| formula | symmetry | method | remark | E_mix (ref. LaGaO3 and YGaO3, both I4/mcm) [meV atom⁻¹] |
|---|---|---|---|---|
| Ga2 La1 O6 Y1 | No. 121 | PBE | doubtful: the cell and its end members may not have kept one structure | -0.536 |